Simulation summary

Formula & Space group & Case & Functional & Remark & d$_{NN}$(F–Zr) at q = +1 [angstrom] & off-center distance of the F dopant, charge state +1 [angstrom] & d$_{NN}$(F–Zr) at q = -3 [angstrom] & off-center distance of the F dopant, charge state -3 [angstrom] \\
\hline
PbZrO3 & Pbam & F on O's site, on the 4g site with 2 Zr + 1 Pb neighbours at a mean 2.21 Å & HSE06 & this charge state isn't settled & 2.21 & 0.20 & 2.25 & 1.07 \\